Computed values

underdense amorphous InGaZnO4 of density 5.24 g/cm³, O atom (bonded to 2 Ga and 1 Zn; 3.65 Å from the defect) at interstitial H (charge -1; as a hydroxyl; nearest metals Ga at 2.4 Å, Zn at 2.5 Å, Ga at 2.6 Å, Zn at 2.6 Å and Zn at 3.0 Å); HSE06 on r2SCAN geometries (remark: such values missed their lab check; a learned potential made the glass; metals trap two of the electrons, and in HSE06 such forms are almost never as stable as charge +1; includes a lasting rearrangement of the glass); NQCC C_Q for ¹⁷O 5.86 MHz